Calculations on a randomly mixed alloy of Pb0.625Fe0.375S [Fm-3m] with r2SCAN+rVV10 (remark: The cell didn't keep the structure that is given, since its atoms moved up to 1.3 Å from their sites and it was strained by 6%, so its values are those of a distorted form) yield a mixing energy of 84.1 meV/atom, an interaction parameter of 0.717 eV per shared site, a density of 6.45 g/cm³ and a volume above Vegard's law of 9.8 %.